Simulation summary

half-Heusler MgNiSb by r2SCAN+rVV10 -> incompressibility 96 GPa